Simulation summary

Si-O bond hydrolysis of Si(OH)3-OH with H3PO4 assistance in aqueous medium, extra explicit waters: 3, etchant: 1 M, mechanism: associative by r²SCAN-D4/SMD//B3LYP-D4 (remark: this method missed its lab check) -> Gibbs free energy of the reactant complex relative to the separated reactants at 25 °C 4.5 kJ/mol
aqueous oxidation of the Si-H bond of Si(OH)3-H by peracetic acid with HF, 3 extra explicit H2O, preassociated etchant at 1 mol/L, multistep oxidation by LC-ωPBE-D3(BJ)/SMD//B3LYP-D4 (remark: this method missed its lab check) -> Gibbs free energy of the reactant complex relative to the separated reactants at 25 °C 14.1 kJ/mol, ΔG_TS1 vs. isolated reactants (Si–O bond making plus 2 H transfers, T = 25 °C) 66.1 kJ/mol, ΔG of the adduct intermediate with respect to the separate reactants at 25 °C 63.4 kJ/mol, relative free energy ΔG of transition state 2 (H–O formation with rupture of Si–H and O–O) at 25 °C with the separated reactants taken as zero 119.0 kJ/mol, Gibbs free energy change from the separated reactants to the product complex at 25 °C -458.7 kJ/mol
combined attack of H3PO4 and H3O⁺ on Si(OH)3–OB(OH)2 with Si–O bond rupture in water (molecular model of borosilicate glass), microsolvated by 3 additional H2O, c(preassociated etchant) = 1 mol/L, associative path by r²SCAN-D4/SMD//B3LYP-D4 (remark: this method missed its lab check) -> Gibbs free energy of the reactant complex relative to the separated reactants at 25 °C 22.1 kJ/mol, ΔG of TS1 for Si-O bond formation at 25 °C with respect to the separate reactants 56.5 kJ/mol, Gibbs free energy at 25 °C of adduct intermediate Int1 referenced to the infinitely separated reactants 42.7 kJ/mol, ΔG of TS2 vs. separated reactants (H transfer, 25 °C) 55.3 kJ/mol, ΔG of the second intermediate vs. separated reactants (adduct, 25 °C) 54.1 kJ/mol, G(TS3, Si-O breaking) − ΣG(isolated reactants) at 25 °C 59.5 kJ/mol
HF2⁻-induced splitting of the Hf–N bond in the oxidized hafnium nitride surface model Hf(OH)3-NH2 under aqueous conditions, 3 additional explicit waters, etchant concentration 1 mol/L, via initial coordination of the entering group to the metal by r²SCAN-D4/SMD//B3LYP-D4 (remark: this method missed its lab check; includes the metal's uptake of water; the metal may hold too few waters) -> Gibbs free energy of the reactant complex relative to the separated reactants at 25 °C -116.4 kJ/mol, ΔG of TS1 for Hf-F bond formation at 25 °C with respect to the separate reactants -84.9 kJ/mol, G(first intermediate) − G(separated reactants) at 25 °C (intermediate with the bond intact and a new non-water group on the metal) -152.6 kJ/mol, Gibbs energy at 25 °C of the second transition state, where the hafnium–fluorine bond forms, referenced to infinitely separated reactants -124.2 kJ/mol, relative free energy of the bond-intact second intermediate bearing a new non-aqua ligand on the metal (25 °C, sum of isolated reactants set to zero) -181.9 kJ/mol, G(TS3, Hf-N breaking) − ΣG(isolated reactants) at 25 °C -132.7 kJ/mol
hydrolysis of SiF3–OSiF3 (a cluster mimicking SiO2) at the Si–O bond promoted by H3PO4(aq), extra explicit waters: 3, etchant: 1 M, mechanism: associative by LC-ωPBE-D3(BJ)/SMD//B3LYP-D4 (remark: this method missed its lab check) -> Gibbs free energy of the reactant complex relative to the separated reactants at 25 °C 27.4 kJ/mol, ΔG of TS1 for Si-O bond formation at 25 °C with respect to the separate reactants 34.7 kJ/mol, Gibbs free energy at 25 °C of adduct intermediate Int1 referenced to the infinitely separated reactants -0.9 kJ/mol, ΔG of the second intermediate vs. separated reactants (adduct, 25 °C) -1.2 kJ/mol, ΔG(TS3, Si–O cleavage + H transfer) vs. separated reactants at 25 °C 15.9 kJ/mol, Gibbs free energy change from the separated reactants to the product complex at 25 °C 10.8 kJ/mol
Ge–H bond of the SiGe model cluster GeH2(SiH3)–H oxidized by aqueous H2O2 in the presence of HF, 3 additional explicit water molecules, 1 M preassociated etchant, single-step oxidation by ωB97M-V/SMD//B3LYP-D4 (remark: this method missed its lab check) -> Gibbs free energy of the reactant complex relative to the separated reactants at 25 °C 25.7 kJ/mol, Gibbs free energy change from the separated reactants to the product complex at 25 °C -352.3 kJ/mol
acid-promoted Hf-O bond hydrolysis of Hf(OSiH3)2(OH)-OSiH3 by H3O⁺ in aqueous solution (cluster model of Hf silicate), with 3 extra water molecules treated explicitly, 1 mol L⁻¹ etchant, via hydrolysis by PBE0-D3(BJ)/SMD//B3LYP-D4 (remark: this method missed its lab check; includes the metal's uptake of water; the metal may hold too few waters; forms with a further bridge, which can be much lower, were left out) -> Gibbs free energy of the reactant complex relative to the separated reactants at 25 °C -53.3 kJ/mol, ΔG(separated reactants → TS) at 25 °C for Hf–O rupture 11.3 kJ/mol, Gibbs free energy change from the separated reactants to the product complex at 25 °C -16.1 kJ/mol
Si–O bond cleavage in SiF3-OGa(OH)2(H2O) (gallium silicate cluster model) by H3PO4 in aqueous solution, extra explicit waters: 3, etchant: 1 M, mechanism: associative by PBE0-D3(BJ)/SMD//B3LYP-D4 (remark: this method missed its lab check; includes the metal's uptake of water; the metal may hold too few waters; forms with a further bridge, which can be much lower, were left out) -> Gibbs free energy of the reactant complex relative to the separated reactants at 25 °C -19.3 kJ/mol, ΔG of TS1 for Si-O bond formation at 25 °C with respect to the separate reactants 2.2 kJ/mol, Gibbs free energy at 25 °C of adduct intermediate Int1 referenced to the infinitely separated reactants -9.8 kJ/mol, G_rel of the 2nd TS (2 H transfers, T = 25 °C, zero at isolated reactants) 8.2 kJ/mol, ΔG of the second intermediate vs. separated reactants (adduct, 25 °C) -3.9 kJ/mol, ΔG‡ for Si-O bond formation via TS3 measured from the separated reactants at 25 °C 9.5 kJ/mol
wet-etch step in which H3PO4 in water breaks the Ga-P bond of the GaP cluster model Ga(OH)2(H2O)-PH2, 2 additional explicit waters, etchant concentration 1 mol/L, via initial coordination of the entering group to the metal by r²SCAN-D4/SMD//B3LYP-D4 (remark: this method missed its lab check; includes the metal's uptake of water; the metal may hold too few waters) -> Gibbs free energy of the reactant complex relative to the separated reactants at 25 °C -37.0 kJ/mol, ΔG of TS1 for Ga-O bond formation at 25 °C with respect to the separate reactants -1.0 kJ/mol, G(first intermediate) − G(separated reactants) at 25 °C (intermediate with the bond intact and a new non-water group on the metal) -52.7 kJ/mol, G_rel of the 2nd TS (2 H transfers, T = 25 °C, zero at isolated reactants) -3.2 kJ/mol, relative free energy of the bond-intact second intermediate bearing a new non-aqua ligand on the metal (25 °C, sum of isolated reactants set to zero) -29.0 kJ/mol, Gibbs free energy change from the separated reactants to the product complex at 25 °C -34.2 kJ/mol
aqueous Ti(OH)3-OTi(OH)3 + F⁻ reaction (Ti–O cleavage, TiO2 cluster model), microsolvated with 1 extra explicit H₂O, c(etchant) = 1 mol L⁻¹, new group adds to the metal first by LC-ωPBE-D3(BJ)/SMD//B3LYP-D4 (remark: this method missed its lab check; includes the metal's uptake of water; the metal may hold too few waters; with so few waters the separated reactants lie too high, so the etchant seems too reactive; forms with a further bridge, which can be much lower, were left out) -> Gibbs free energy of the reactant complex relative to the separated reactants at 25 °C -26.1 kJ/mol, ΔG of TS1 for Ti-F bond formation at 25 °C with respect to the separate reactants -4.8 kJ/mol, ΔG(INT) relative to isolated reactants (bond unbroken, new metal-bound group other than H₂O, T = 25 °C) -48.7 kJ/mol, ΔG‡(TS2) with respect to the separated reactants for Ti–O bond scission at 25 °C -5.4 kJ/mol, Gibbs free energy change from the separated reactants to the product complex at 25 °C -21.9 kJ/mol
scission of the Ge–O linkage in Ge(GeH3)(OH)2–OGeH3 (cluster representing the native oxide on Ge) by HF in water, extra explicit waters: 3, etchant: 1 M, mechanism: associative by PBE0-D3(BJ)/SMD//B3LYP-D4 (remark: this method missed its lab check) -> Gibbs free energy of the reactant complex relative to the separated reactants at 25 °C 15.2 kJ/mol, ΔG of TS1 for Ge-F bond formation at 25 °C with respect to the separate reactants 60.2 kJ/mol, Gibbs free energy at 25 °C of adduct intermediate Int1 referenced to the infinitely separated reactants 25.1 kJ/mol, ΔG of the second intermediate vs. separated reactants (adduct, 25 °C) 51.5 kJ/mol, ΔG(separated reactants → adduct IM3) at 25 °C 25.2 kJ/mol, ΔG_TS4 relative to the sum of the isolated reactants (Ge-O scission, T = 25 °C) 26.5 kJ/mol
SiH3-SiH3/HF2⁻ etch reaction (silicon cluster model, Si-Si bond breaking, aqueous), extra explicit waters: 4, etchant: 1 M, mechanism: associative by DLPNO-CCSD(T)/CBS//B3LYP-D4 plus ωB97M-V/SMD solvation (remark: this method missed its lab check) -> Gibbs free energy of the reactant complex relative to the separated reactants at 25 °C 29.6 kJ/mol, ΔG of TS1 for Si-F bond formation at 25 °C with respect to the separate reactants 82.3 kJ/mol, Gibbs free energy at 25 °C of adduct intermediate Int1 referenced to the infinitely separated reactants 71.0 kJ/mol, relative Gibbs energy ΔG of INT2 (bond cleaved, incoming group bound to the central atom, 25 °C, separated reactants as zero) 98.5 kJ/mol, TS3 Gibbs energy vs. free reactants (2 H transfers, 25 °C) 110.6 kJ/mol, Gibbs free energy change from the separated reactants to the product complex at 25 °C -71.2 kJ/mol
Si–O bond breaking mediated by two HF in the SiO2 model compound Si(OSiH3)(OH)2-OH in water, microsolvated by 3 additional H2O, c(preassociated etchant) = 1 mol/L, associative path by DLPNO-CCSD(T)/CBS//B3LYP-D4 plus ωB97M-V/SMD solvation (remark: this method missed its lab check) -> Gibbs free energy of the reactant complex relative to the separated reactants at 25 °C 31.4 kJ/mol, Gibbs free energy of the first transition state (Si-F bond formation and H transfer) relative to the separated reactants at 25 °C 66.7 kJ/mol, Gibbs free energy at 25 °C of adduct intermediate Int1 referenced to the infinitely separated reactants 47.1 kJ/mol, G_rel of the 2nd TS (3 H transfers, T = 25 °C, zero at isolated reactants) 52.6 kJ/mol, ΔG of the second intermediate vs. separated reactants (adduct, 25 °C) 21.0 kJ/mol, ΔG(separated reactants → adduct IM3) at 25 °C 24.5 kJ/mol
the aqueous cleavage of the Si-O bond of Si(OH)2F-OH by HF with H3PO4, 3 further explicit waters, etchant at 1 mol/L, its parts already together, associative path by r²SCAN-D4/SMD//B3LYP-D4 (remark: this method missed its lab check) -> Gibbs free energy of the reactant complex relative to the separated reactants at 25 °C 15.3 kJ/mol, Gibbs free energy of the first transition state (Si-F bond formation and H transfer) relative to the separated reactants at 25 °C 32.4 kJ/mol, Gibbs free energy at 25 °C of adduct intermediate Int1 referenced to the infinitely separated reactants 4.0 kJ/mol, ΔG of the second intermediate vs. separated reactants (adduct, 25 °C) 16.4 kJ/mol, ΔG(separated reactants → adduct IM3) at 25 °C 10.0 kJ/mol, G(TS3, Si-O breaking) − ΣG(isolated reactants) at 25 °C 19.5 kJ/mol
H2O attack on the Si–Si bond of the silicon model cluster SiH3–SiH3 in aqueous solution, no further explicit waters, etchant at 1 mol/L, direct path with no adduct by DLPNO-CCSD(T)/CBS//B3LYP-D4 plus ωB97M-V/SMD solvation (remark: this method missed its lab check; a structure keeps a stray imaginary mode) -> Gibbs free energy of the reactant complex relative to the separated reactants at 25 °C 11.0 kJ/mol
wet-etch step in which HF in water breaks the Hf-O bond of the HfO2 cluster model Hf(OH)3-OHf(OH)3, no explicit water beyond the model, etchant concentration 1 mol·L⁻¹, initial binding of the new group at the metal by PBE0-D3(BJ)/SMD//B3LYP-D4 (remark: this method missed its lab check; includes the metal's uptake of water; the metal may hold too few waters; forms with a further bridge, which can be much lower, were left out) -> Gibbs free energy of the reactant complex relative to the separated reactants at 25 °C -21.8 kJ/mol, Gibbs free energy of the first transition state (Hf-F bond formation and H transfer) relative to the separated reactants at 25 °C -12.6 kJ/mol, G(first intermediate) − G(separated reactants) at 25 °C (intermediate with the bond intact and a new non-water group on the metal) -80.0 kJ/mol, ΔG of TS2 vs. separated reactants (H transfer, 25 °C) -19.0 kJ/mol, relative free energy of the bond-intact second intermediate bearing a new non-aqua ligand on the metal (25 °C, sum of isolated reactants set to zero) -60.5 kJ/mol, Gibbs free energy change from the separated reactants to the product complex at 25 °C -24.9 kJ/mol
OH⁻-induced splitting of the Ta–N bond in the oxidized tantalum nitride surface model TaO(OH)2-NHTaO(OH)2 under aqueous conditions, with 3 extra water molecules treated explicitly, 1 mol L⁻¹ etchant, via hydrolysis by PBE0-D3(BJ)/SMD//B3LYP-D4 (remark: this method missed its lab check; includes the metal's uptake of water; the metal may hold too few waters; forms with a further bridge, which can be much lower, were left out) -> Gibbs free energy of the reactant complex relative to the separated reactants at 25 °C -142.9 kJ/mol, ΔG(separated reactants → TS) at 25 °C for Ta–N rupture -105.4 kJ/mol, Gibbs free energy change from the separated reactants to the product complex at 25 °C -182.9 kJ/mol
aqueous GaCl2(H2O)-NHGa(OH)2(H2O) + F⁻ reaction (Ga–N cleavage, GaN cluster model), 3 additional explicit waters, etchant concentration 1 mol/L, via initial coordination of the entering group to the metal by r²SCAN-D4/SMD//B3LYP-D4 (remark: this method missed its lab check; includes the metal's uptake of water; the metal may hold too few waters; forms with a further bridge, which can be much lower, were left out) -> Gibbs free energy of the reactant complex relative to the separated reactants at 25 °C -7.5 kJ/mol, ΔG_TS1 vs. isolated reactants (Ga–F bond making plus 2 H transfers, T = 25 °C) 6.2 kJ/mol, ΔG(INT) relative to isolated reactants (bond unbroken, new metal-bound group other than H₂O, T = 25 °C) -14.5 kJ/mol, ΔG‡(TS2) with respect to the separated reactants for Ga–N bond scission at 25 °C 37.2 kJ/mol, Gibbs free energy change from the separated reactants to the product complex at 25 °C -40.0 kJ/mol
aqueous cleavage of the Si-P bond of SiH2(OH)-PH2 (a cluster model of phosphorus-doped silicon) by HF with H3O⁺, microsolvated by 3 additional H2O, c(preassociated etchant) = 1 mol/L, associative path by r²SCAN-D4/SMD//B3LYP-D4 (remark: this method missed its lab check) -> Gibbs free energy of the reactant complex relative to the separated reactants at 25 °C 25.5 kJ/mol, ΔG_TS1 vs. isolated reactants (Si–F bond making plus 2 H transfers, T = 25 °C) 50.5 kJ/mol, Gibbs free energy at 25 °C of adduct intermediate Int1 referenced to the infinitely separated reactants 21.0 kJ/mol, ΔG of TS2 vs. separated reactants (H transfer, 25 °C) 42.1 kJ/mol, ΔG of the second intermediate vs. separated reactants (adduct, 25 °C) 15.3 kJ/mol, ΔG(separated reactants → adduct IM3) at 25 °C -1.1 kJ/mol
oxidation of the Si-Si bond in the silicon cluster model SiF3-SiH3 by aqueous H2O2/HF, 3 extra explicit H2O, preassociated etchant at 1 mol/L, multistep oxidation by DLPNO-CCSD(T)/CBS//B3LYP-D4 plus ωB97M-V/SMD solvation (remark: this method missed its lab check) -> Gibbs free energy of the reactant complex relative to the separated reactants at 25 °C 32.9 kJ/mol, ΔG_TS1 vs. isolated reactants (Si–O bond making plus 2 H transfers, T = 25 °C) 49.4 kJ/mol, ΔG of the adduct intermediate with respect to the separate reactants at 25 °C 43.9 kJ/mol, Gibbs energy of the second transition state relative to the separated reactants (2 Si-O bonds form, Si-Si breaks, O-O breaks and H transfer, 25 °C) 65.3 kJ/mol, Gibbs free energy change from the separated reactants to the product complex at 25 °C -554.6 kJ/mol
breaking of the Si-N bond by F⁻(aq) in silicon nitride modeled as the cluster SiF3-N(SiH3)2, no further explicit solvent waters, etchant at 1 M, associative pathway by r²SCAN-D4/SMD//B3LYP-D4 (remark: this method missed its lab check; with so few waters the separated reactants lie too high, so the etchant seems too reactive) -> Gibbs free energy of the reactant complex relative to the separated reactants at 25 °C 16.5 kJ/mol, ΔG of TS1 for Si-F bond formation at 25 °C with respect to the separate reactants 18.4 kJ/mol, ΔG of the adduct intermediate with respect to the separate reactants at 25 °C -122.5 kJ/mol, Gibbs free energy change from the separated reactants to the product complex at 25 °C 32.2 kJ/mol
OH⁻-mediated Ge–Si bond breaking with N(CH3)4⁺ participation in the SiGe model compound GeH(SiH3)(OH)-SiH3 in water, direct mechanism with no adduct intermediate, 3 additional explicit waters, preformed etchant complex at 1 mol/L by ωB97M-V/C-PCM//B3LYP-D4 (remark: this method missed its lab check) -> Gibbs free energy of the reactant complex relative to the separated reactants at 25 °C -1.2 kJ/mol, Gibbs free energy of the first transition state (Ge-O bond formation and Ge-Si bond cleavage) relative to the separated reactants at 25 °C 73.4 kJ/mol, ΔG of the intermediate vs. separated reactants (bond broken, new group bound to the center, 25 °C) 52.7 kJ/mol, ΔG of TS2 vs. separated reactants (H transfer, 25 °C) 77.4 kJ/mol, Gibbs free energy change from the separated reactants to the product complex at 25 °C -0.9 kJ/mol
aqueous cleavage of the Si-O bond of Si(OH)2-O in the ring Si(OH)2O(SiH2O)3 (a cluster model of SiO2) by HF with HCl, microsolvated by 3 additional H2O, c(preassociated etchant) = 1 mol/L, associative path by r²SCAN-D4/SMD//B3LYP-D4 (remark: this method missed its lab check) -> Gibbs free energy of the reactant complex relative to the separated reactants at 25 °C 18.0 kJ/mol, ΔG_TS1 vs. isolated reactants (Si–F bond making plus 3 H transfers, T = 25 °C) 50.5 kJ/mol, Gibbs free energy at 25 °C of adduct intermediate Int1 referenced to the infinitely separated reactants 18.6 kJ/mol, ΔG of TS2 vs. separated reactants (H transfer, 25 °C) 52.5 kJ/mol, ΔG of the second intermediate vs. separated reactants (adduct, 25 °C) 44.2 kJ/mol, ΔG(separated reactants → adduct IM3) at 25 °C 43.6 kJ/mol
wet-etch cleavage of the Si-C bond of SiF3-CH2F by OH⁻ in water (cluster stand-in for an as-deposited or plasma-exposed low-k film), extra explicit waters: 3, etchant: 1 M, mechanism: associative by r²SCAN-D4/SMD//B3LYP-D4 (remark: this method missed its lab check) -> Gibbs free energy of the reactant complex relative to the separated reactants at 25 °C 25.3 kJ/mol, ΔG of the adduct intermediate with respect to the separate reactants at 25 °C -79.4 kJ/mol, G(TS2) − G(separated reactants), Si–O forming, Si–C breaking, H transfer, 25 °C 44.3 kJ/mol, Gibbs free energy change from the separated reactants to the product complex at 25 °C -181.7 kJ/mol